First-principles data

With HSE06, we obtain for a neutral vacant palladium site (site 2 of 5) in VCrPd<sub>14</sub> (space group P4/mmm, no. 123) (32-atom cell) a density of states within about 0.4 eV of the Fermi level of 0.576 states/eV per atom, a spin polarisation near the Fermi level of 47.19 % and a largest spin moment on one atom of 3.602 μB.